an unsupported (110) nanosheet comprising 8 cationic layers of m-HfO2 (P21/c) (38 Å² surface cell, 4 H2O added to each of the top and bottom faces) was studied in r2SCAN+rVV10 (remark: not checked against measurements), where its cation Bader charge averaged over cation layer 1 on both sides (layer 1 = outermost) equals 2.67 e, its cation Bader charge averaged over cation layer 2 on both sides (layer 1 = outermost) equals 2.66 e, its cation Bader charge averaged over cation layer 3 on both sides (layer 1 = outermost) equals 2.66 e and its cation Bader charge averaged over cation layer 4 on both sides (layer 1 = outermost) equals 2.66 e.

a free-standing (001) film of 6 cation layers cut from monoclinic (P21/c) ZrO2 (1×2 cell, bare) was studied in r2SCAN+rVV10 (remark: not checked against measurements), where its cation Bader charge averaged over cation layer 1 on both sides (layer 1 = outermost) equals 2.60 e, its cation Bader charge averaged over cation layer 2 on both sides (layer 1 = outermost) equals 2.67 e and its cation Bader charge averaged over cation layer 3 on both sides (layer 1 = outermost) equals 2.67 e.